Computed values

| compound | space group | case | theory | remark | result |
|---|---|---|---|---|---|
| (100)-oriented CaPd2P2 surface | I4/mmm | 4.1 Å thick film | PBEsol | doubtful | N(E) within ~0.2 eV of EF 0.205 states/eV per atom |
| (010)-oriented AlGa5P6 surface | Cm | 11.7 Å thick film | revPBE+D3(BJ) | - | E_vac − E_CBM 4.1 eV |